{"formula": "orthorhombic Sc₂Au₃Ga₅", "sg": "Cmc2₁", "xc": "r2SCAN", "first-neighbor distance r(Au–Ga) [Å]": 2.53, "first-neighbor distance r(Sc–Au) [Å]": 2.81, "first-neighbor distance r(Sc–Ga) [Å]": 2.90}
{"formula": "Sc2IBr2", "sg": "C2/m", "xc": "r²SCAN+rVV10", "me* along b [m0]": 1.1, "electron effective mass along c [m0]": 1.9, "electron effective mass perpendicular to the bc plane [m0]": 4.5}
{"formula": "rhombohedral Na₃Y₃ZrS₈", "sg": "R3̄m", "xc": "r2SCAN", "electron effective mass in the ab plane [m0]": 0.64, "electron effective mass along c [m0]": 1.9}
{"formula": "triclinic K₃V₅S₁₀", "sg": "P1", "xc": "r2SCAN", "CBM effective mass [m0]": 4.80}
{"formula": "orthorhombic VPd₁₁", "sg": "Cmmm", "xc": "r2SCAN", "bulk modulus B0 [GPa]": 183}
{"formula": "tetragonal YbMn₂Ge₂", "sg": "I4/mmm", "xc": "r2SCAN", "Bader partial charge averaged over Yb sites [e]": 1.44, "Bader partial charge averaged over Mn sites [e]": 0.43, "Bader partial charge averaged over Ge sites [e]": -1.15}
{"formula": "monoclinic Sr₂AcPaP₄", "sg": "P2/m", "xc": "r²SCAN+rVV10", "electron DOS effective mass [m0]": 0.56, "effective DOS Nc (T = 300 K) [cm^-3]": 1e+19, "energy separation to the next conduction band [eV]": 0.09, "hole effective mass [m0]": 0.52, "valence-band density-of-states effective mass [m0]": 0.56, "effective DOS Nv (T = 300 K) [cm^-3]": 1e+19}
{"formula": "monoclinic Sr₈NiMn₂N₈", "sg": "C2/m", "xc": "r2SCAN", "n(Ni 3d) per atom summed over filled states": 8.5, "EF-referenced center of mass of the occupied Ni 3d partial DOS [eV]": -2.95, "n(Mn 3d) per atom summed over filled states": 5.4, "EF-referenced center of mass of the occupied Mn 3d partial DOS [eV]": -2.93, "n(N 2p) per atom summed over filled states": 4.5, "EF-referenced center of mass of the occupied N 2p partial DOS [eV]": -3.19}
{"formula": "monoclinic K₂CuFe(CN)₆", "sg": "C2/m", "xc": "r2SCAN", "magnetic moment at the Cu site [Bohr magnetons]": 0.70, "magnetic moment at the Fe site [Bohr magnetons]": 0.05}
{"formula": "LiTlPuCl5", "sg": "C2/c", "xc": "r²SCAN+U", "formation energy per atom [eV atom⁻¹]": -2.02}
{"formula": "monoclinic Gd₅Ir₂", "sg": "C2/c", "xc": "r2SCAN", "single-crystal elastic constant C44 [GPa]": 33.0, "single-crystal elastic constant C55 [GPa]": 30.9, "single-crystal elastic constant C66 [GPa]": 15.0, "single-crystal elastic constant C15 [GPa]": 1.1, "single-crystal elastic constant C25 [GPa]": -0.8, "single-crystal elastic constant C35 [GPa]": 0.8}
{"formula": "orthorhombic La₃BSe₆", "sg": "Cmc2₁", "xc": "r²SCAN+rVV10", "avg. Bader vol. (La) [Å3]": 22.3, "avg. Bader vol. (B) [Å3]": 7.3, "avg. Bader vol. (Se) [Å3]": 33.8}
{"formula": "tetragonal KRh₂SbAs", "sg": "I4mm", "xc": "r2SCAN", "Vzz at the K nucleus [×10²¹ V/m²]": -1.07, "electric field gradient asymmetry η at the potassium nucleus": 0.00, "K quadrupolar coupling magnitude [MHz]": 1.56, "highest pure quadrupole resonance frequency of potassium [MHz]": 0.778, "Vzz at the Rh nucleus [×10²¹ V/m²]": 2.63, "electric field gradient asymmetry η at the rhodium nucleus": 0.02}
{"formula": "tetragonal Zn₂SiO₄ (zinc silicate)", "sg": "I4̄2d", "xc": "r²SCAN + SOC", "spin-orbit-induced spin splitting in the valence band [meV]": 9, "conduction band spin-splitting energy [meV]": 0.00}
{"formula": "rhombohedral Li₂BiPaO₆", "sg": "R3̄", "xc": "r2SCAN", "n(Bi 6s) per atom summed over filled states": 1.0, "mean energy of the filled bismuth 6s states measured from the valence band edge [eV]": -8.41, "n(Bi 6p) per atom summed over filled states": 1.1, "mean energy of the filled bismuth 6p states measured from the valence band edge [eV]": -3.96, "n(Pa 6d) per atom summed over filled states": 1.6, "mean energy of the filled protactinium 6d states measured from the valence band edge [eV]": -2.91}
{"formula": "tetragonal Ba₂Sr₂Bi₂S", "sg": "I4/mmm", "xc": "r²SCAN+rVV10", "formation energy per atom [eV atom⁻¹]": -1.52}
{"formula": "orthorhombic Th₃NbN₆", "sg": "Cmc2₁", "xc": "r2SCAN", "Fermi-level density of states g(EF) in the presence of SOC [per eV per atom]": 0.54}
{"formula": "orthorhombic BaCaCdBi₂", "sg": "Cmc2₁", "xc": "r²SCAN+rVV10", "electron DOS effective mass [m0]": 0.29, "effective DOS Nc (T = 300 K) [cm^-3]": 3.9e+18, "energy separation to the next conduction band [eV]": 0.32, "hole effective mass [m0]": 0.23, "valence-band density-of-states effective mass [m0]": 0.31, "effective DOS Nv (T = 300 K) [cm^-3]": 4.3e+18}
{"formula": "monoclinic KAgBeF₅", "sg": "C2/c", "xc": "HSE06", "calculated direct band gap [eV]": 3.04}
{"formula": "NaNd2IrO6", "sg": "P21/c", "xc": "r2SCAN", "single-crystal elastic constant C44 [GPa]": 69.0, "single-crystal elastic constant C55 [GPa]": 46.7, "single-crystal elastic constant C66 [GPa]": 70.0, "single-crystal elastic constant C15 [GPa]": 4.5, "single-crystal elastic constant C25 [GPa]": -7.2, "single-crystal elastic constant C35 [GPa]": 7.9}
{"formula": "monoclinic Cu₂Ag₃In₄", "sg": "C2/m", "xc": "r2SCAN", "hyperbolic spectral bandwidth Δ(ħω) [eV]": 0.00, "interband ε2 averaged over 800–2500 nm": 49}
{"formula": "monoclinic Na₂CaHfSe₄", "sg": "P2/m", "xc": "r2SCAN", "first-neighbor distance r(Hf–Se) [Å]": 2.66, "first-neighbor distance r(Ca–Se) [Å]": 2.89, "first-neighbor distance r(Na–Se) [Å]": 2.92}
{"formula": "tetragonal Fe₂WAl", "sg": "P4/mmm", "xc": "r2SCAN", "unscreened Drude plasma energy [eV]": 3.44, "minimum principal-axis bare plasma energy ħω_p,min [eV]": 2.50, "lowest plasmon energy ħω_pl [eV]": 21.65, "fraction of incident sunlight absorbed by an opaque specimen [%]": 44, "daylight transmittance of a 10 nm film [%]": 22, "hyperbolic spectral bandwidth Δ(ħω) [eV]": 0.00}
{"formula": "monoclinic NaPaGeO₅", "sg": "C2/c", "xc": "r2SCAN", "n(Pa 6d) per atom summed over filled states": 1.6, "mean energy of the filled protactinium 6d states measured from the valence band edge [eV]": -2.87, "n(Pa 5f) per atom summed over filled states": 1.5, "mean energy of the filled protactinium 5f states measured from the valence band edge [eV]": -1.64, "n(Ge 4s) per atom summed over filled states": 0.6, "mean energy of the filled germanium 4s states measured from the valence band edge [eV]": -6.83}